DFT results

| formula | symmetry | case | theory | result |
|---|---|---|---|---|
| Al11RhTa4 | C222 | - | DFT-LDA | density of states within about 0.4 eV of the Fermi level 0.402 states/eV per atom |
| In3B5N8 | P3m1 | - | r2SCAN meta-GGA | density of states within about 0.4 eV of the Fermi level 0.239 states/eV per atom |
| WNbS2Se2 | Pm | - | PBE+D3(BJ) | density of states within about 0.4 eV of the Fermi level 0.379 states/eV per atom |
| ZrSiCSn | P3m1 | at the lattice parameters of GeSiCSn | MS2 | density of states within about 0.4 eV of the Fermi level 0.527 states/eV per atom |
| Ta2Hf3Se8Te2 | P3m1 | at 1 GPa | DFT (PBE) | density of states within about 0.4 eV of the Fermi level 0.370 states/eV per atom |
| SnInPt | Pmmn | - | DFT (PBEsol) | density of states within about 0.4 eV of the Fermi level 0.335 states/eV per atom |
| Fe3Zr2Ge | P63/mmc | (0001) biaxial strain, ε = -3.6% | r2SCAN meta-GGA | density of states within about 0.4 eV of the Fermi level 0.454 states/eV per atom; spin polarisation near the Fermi level 4.26 %; largest spin moment on one atom 2.131 μB; energy relative to the unstrained cell 45.08 meV/atom; mean in-plane stress, positive in tension -14.27 GPa |
| Ti2NbVS8 | Pmmm | +3% shear strain between [010] and [100] | DFT-LDA | density of states within about 0.4 eV of the Fermi level 0.521 states/eV per atom; largest spin moment on one atom 0.000 μB |